m-ZrO$_{2}$, Sc–Sc defect pair (ScZr–ScZr), charge -1, spin 1/2, about C1 symmetry, nucleus: Zr with 7 O at 2.05 to 2.24 Å, 2.24 Å from the atom with the most spin | DD-PBE0 on HSE06 geometries (remark: this charge is never the stable one) | quadrupole coupling eQVzz/h of ⁹¹Zr -32.5 MHz | net spin on the atom (in its Voronoi cell) -0.013 electrons
HfZrO$_{4}$ (Pc), Si–O defect pair ($\mathrm{Si_{Hf}}$–$\mathrm{O_{i}}$), polar orthorhombic phase, Hf and Zr in alternate (001) planes, charge -1, spin 1/2, about C1 symmetry, nucleus: Zr with 8 O at 2.10 to 2.39 Å, 2.14 Å from the atom with the most spin | DD-PBE0 on HSE06 geometries (remark: this charge is never the stable one; the sign means little, as η is near 1) | quadrupole coupling eQVzz/h of ⁹¹Zr 37.3 MHz